LaAuS2O (P2_1, no. 4) by r²SCAN (remark: doubtful) => hole mass (harmonic mean over directions) 2.058 m_e
SrPb5Te6 (C2/m, no. 12) by GGA-PBEsol => hole mass (harmonic mean over directions) 0.193 m_e, shear modulus (Hill average) 24.00 GPa, Young's modulus (Hill average) 60.71 GPa, Poisson's ratio (Hill average) 0.265, longitudinal speed of sound in a polycrystal 3.123 km/s
Cs2SI4 (I4/mmm, no. 139) by r2SCAN+D4 (remark: doubtful) => hole mass (harmonic mean over directions) 5.657 m_e
AuAlS2 (Pccm, no. 49) by r2SCAN+D3(BJ) => hole mass (harmonic mean over directions) 0.315 m_e
Tl2PbI4 (C2/m, no. 12) by r²SCAN => hole mass (harmonic mean over directions) 0.457 m_e
ScGaAlN3 (P6_3mc, no. 186) by r²SCAN => hole mass (harmonic mean over directions) 0.792 m_e
Mg2Ge2P3Bi (C2, no. 5) by r2SCAN+SOC => hole mass (harmonic mean over directions) 0.236 m_e
Cd4PbS3Te2 (R3m) by r²SCAN => hole mass (harmonic mean over directions) 0.335 m_e